Calculated properties

We ran r²SCAN+rVV10 on the (011) surface of Sn2P2Se6 (space group P21/c) and found that its E_surf is 0.2 J/m².

When a GeMgP₂(102) slab (space group I-42d, #122) is calculated with r2SCAN, the E_surf is 0.8 J/m².

When an Al₁₃Fe₃(02-21) slab (space group R3c, #161) (no spin) is calculated with r2SCAN, the E_surf is 1.5 J/m².

We ran r²SCAN+rVV10 on an In₃PdSn₄(301) slab (space group I4/mmm, #139) (remark: perhaps lowered by a distortion) and found that its E_surf is 0.2 J/m².

When a MoN₂Ti(10-11) slab (space group P6₃/mmc, #194) is calculated with r2SCAN, the E_surf is 2.4 J/m².

We ran r2SCAN on a SmZn₂(011) slab (space group Imma, #74) and found that its E_surf is 1.0 J/m².

We ran r2SCAN on an AlBi₄In₃(210) slab (space group P-43m, #215) and found that its E_surf is 0.5 J/m².

We ran r2SCAN on a HfW(310) slab (space group Pm-3m, #221) and found that its E_surf is 2.3 J/m².